Computed values

| crystal | space group | functional | result |
|---|---|---|---|
| Ba6Ga2O | P21/c | DFT (r2SCAN) | magnitude of e²qQ/h at the O site 0.242 MHz; highest zero-field quadrupole resonance frequency of the O nuclei 0.070 MHz |
| VW6Cr | Cmmm | DFT (r2SCAN) | magnitude of e²qQ/h at the Cr site 1.69 MHz; highest zero-field quadrupole resonance frequency of the Cr nuclei 0.879 MHz |
| Sr2PdAu3Ga4 | P-4m2 | DFT (r2SCAN) | magnitude of e²qQ/h at the Pd site 116 MHz; highest zero-field quadrupole resonance frequency of the Pd nuclei 34.9 MHz |
| dibismuth trisulfate | R-3c | DFT (r2SCAN) | magnitude of e²qQ/h at the S site 0.709 MHz; highest zero-field quadrupole resonance frequency of the S nuclei 0.372 MHz |
| C2H7NS | Cc | r2SCAN+rVV10 | magnitude of e²qQ/h at the S site 37.1 MHz; highest zero-field quadrupole resonance frequency of the S nuclei 18.5 MHz |
| BaCa2Pd9 | R-3m | DFT (r2SCAN) | magnitude of e²qQ/h at the Ca site 0.628 MHz; highest zero-field quadrupole resonance frequency of the Ca nuclei 0.135 MHz |
| Ba2ScPd4Sn3 | P-4m2 | DFT (r2SCAN) | magnitude of e²qQ/h at the Sc site 21.6 MHz; highest zero-field quadrupole resonance frequency of the Sc nuclei 4.64 MHz |
| Cs2TiSeS2 | Cmcm | r2SCAN+rVV10 | magnitude of e²qQ/h at the S site 3.10 MHz; highest zero-field quadrupole resonance frequency of the S nuclei 1.75 MHz |
| La2O2ICl | P4mm | DFT (r2SCAN) | magnitude of e²qQ/h at the I site 71.8 MHz; highest zero-field quadrupole resonance frequency of the I nuclei 21.6 MHz; principal EFG component V_zz at the Cl site -4.66 ×10²¹ V/m²; asymmetry parameter of the electric field gradient at Cl 0.00; magnitude of e²qQ/h at the Cl site 9.20 MHz; highest zero-field quadrupole resonance frequency of the Cl nuclei 4.60 MHz |
| Hf2AsSe2 | R-3m | r2SCAN+rVV10 | magnitude of e²qQ/h at the As site 17.0 MHz; highest zero-field quadrupole resonance frequency of the As nuclei 8.52 MHz; principal EFG component V_zz at the Se site 0.38 ×10²¹ V/m²; asymmetry parameter of the electric field gradient at Se 0.00 |
| KTi2F7 | P2/m | r2SCAN+U | magnitude of e²qQ/h at the Ti site 43.4 MHz; highest zero-field quadrupole resonance frequency of the Ti nuclei 9.30 MHz |
| CsK2AgS2 | Pnnm | r2SCAN+rVV10 | magnitude of e²qQ/h at the S site 12.5 MHz; highest zero-field quadrupole resonance frequency of the S nuclei 6.27 MHz |